1. CuMgZn (Pm, no. 6): HISS density of states within about 0.2 eV of the Fermi energy 0.180 states/eV per atom
2. Rh2Ru4TaW (P4/mmm, no. 123): HSE06 density of states within about 0.2 eV of the Fermi energy 0.633 states/eV per atom